Simulation summary

Compound; System; Method; Remark; Oxygen-17 quadrupolar coupling C_Q [MHz]; Asymmetry ηQ of the quadrupole coupling tensor
amorphous InGaZnO4; "O atom (neighbours Ga at 1.94 Å (which has 6 O), Ga at 1.96 Å (5 O), Ga at 1.97 Å (5 O), Zn at 2.25 Å (4 O); 3.95 Å from the defect) at interstitial H (charge -1; as H on metal; nearest metals Ga at 1.7 Å, Zn at 1.7 Å, Ga at 3.0 Å, In at 3.3 Å and Ga at 3.4 Å)"; LAK on r2SCAN geometries; "such values missed their lab check; a learned potential made the glass; the structure isn't a minimum in HSE06; usually not the lowest form at this charge"; -1.39; 0.49